DFT results

When zinc-blende GaAs (space group F$\bar{4}$3m) is calculated with PBEsol (partly with r²SCAN force constants) + 3- and 4-phonon and isotope scattering (remark: not checked against measurements), the ⟨τ$_{ph}$⁻¹⟩ (0.5 THz, 300 K) is 1.9 ns⁻¹, the ⟨τ$_{ph}$⁻¹⟩ (1 THz, 300 K) is 5.0 ns⁻¹, the ⟨τ$_{ph}$⁻¹⟩ (1.5 THz, 300 K) is 11 ns⁻¹, the ⟨τ$_{ph}$⁻¹⟩ (2 THz, 300 K) is 45 ns⁻¹, the ⟨τ$_{ph}$⁻¹⟩ (3 THz, 300 K) is 70 ns⁻¹ and the ⟨τ$_{ph}$⁻¹⟩ (4 THz, 300 K) is 130 ns⁻¹.

We ran r²SCAN + 3- and 4-phonon and isotope scattering on wurtzite BeO (space group P6$_3$mc) (remark: not checked against measurements) and found that its ⟨τ$_{ph}$⁻¹⟩ (3 THz, 300 K) is 12 ns⁻¹, its ⟨τ$_{ph}$⁻¹⟩ (4 THz, 300 K) is 22 ns⁻¹, its ⟨τ$_{ph}$⁻¹⟩ (6 THz, 300 K) is 57 ns⁻¹, its ⟨τ$_{ph}$⁻¹⟩ (8 THz, 300 K) is 85 ns⁻¹, its ⟨τ$_{ph}$⁻¹⟩ (12 THz, 300 K) is 73 ns⁻¹ and its ⟨τ$_{ph}$⁻¹⟩ (16 THz, 300 K) is 89 ns⁻¹.

We ran HSE06 (partly with r²SCAN force constants) + 3- and 4-phonon and isotope scattering on wurtzite ZnO (remark: not checked against measurements) and found that its ⟨τ$_{ph}$⁻¹⟩ (1.5 THz, 300 K) is 11 ns⁻¹, its ⟨τ$_{ph}$⁻¹⟩ (2 THz, 300 K) is 18 ns⁻¹, its ⟨τ$_{ph}$⁻¹⟩ (3 THz, 300 K) is 66 ns⁻¹ and its ⟨τ$_{ph}$⁻¹⟩ (4 THz, 300 K) is 130 ns⁻¹.

We ran HSE06 (partly with r²SCAN force constants) + 3- and 4-phonon and isotope scattering on B3 AlAs (remark: not checked against measurements) and found that its ⟨τ$_{ph}$⁻¹⟩ (0.5 THz, 300 K) is 0.98 ns⁻¹, its ⟨τ$_{ph}$⁻¹⟩ (1 THz, 300 K) is 3.2 ns⁻¹, its ⟨τ$_{ph}$⁻¹⟩ (1.5 THz, 300 K) is 4.4 ns⁻¹, its ⟨τ$_{ph}$⁻¹⟩ (2 THz, 300 K) is 7.2 ns⁻¹, its ⟨τ$_{ph}$⁻¹⟩ (3 THz, 300 K) is 19 ns⁻¹ and its ⟨τ$_{ph}$⁻¹⟩ (4 THz, 300 K) is 47 ns⁻¹.

We ran PBEsol (partly with r²SCAN force constants) + 3- and 4-phonon and isotope scattering on ZnInGaO$_4$ (space group R3m) (modeled as an ordered crystal) (remark: not checked against measurements; the real, disordered material conducts heat much less well) and found that its ⟨τ$_{ph}$⁻¹⟩ (0.5 THz, 300 K) is 1.8 ns⁻¹, its ⟨τ$_{ph}$⁻¹⟩ (1 THz, 300 K) is 8.1 ns⁻¹, its ⟨τ$_{ph}$⁻¹⟩ (1.5 THz, 300 K) is 21 ns⁻¹, its ⟨τ$_{ph}$⁻¹⟩ (2 THz, 300 K) is 38 ns⁻¹, its ⟨τ$_{ph}$⁻¹⟩ (3 THz, 300 K) is 120 ns⁻¹ and its ⟨τ$_{ph}$⁻¹⟩ (4 THz, 300 K) is 180 ns⁻¹.